Calculated properties

orthorhombic NaCuSe (Cmme, no. 67), neutral point defect V$_{Se}$, +0.8% biaxial (110) strain, 24-atom supercell, elemental reference states by PBE -> formation enthalpy 2.27 eV
TiNbAl6 (C2/m), neutral Al vacancy (next to 8 Al, 2 Nb and 2 Ti), 24-atom cell, from the pure elements by PBE (remark: doubtful: it includes the strain energy of another functional's geometry) -> formation enthalpy 2.36 eV
monoclinic SnGe$_2$Si$_3$N$_8$ (Pm, no. 6), neutral point defect V$_{N}$ (site 8 of 8), 28-atom supercell, elemental reference states by r2SCAN (remark: doubtful: it includes the strain energy of another functional's geometry) -> formation enthalpy 5.73 eV
trigonal zinc tin arsenide (P3m1, no. 156), neutral point defect Zn$_{i}$, 36-atom supercell, elemental reference states by PET-OMat-S (machine-learned potential) -> formation enthalpy 0.72 eV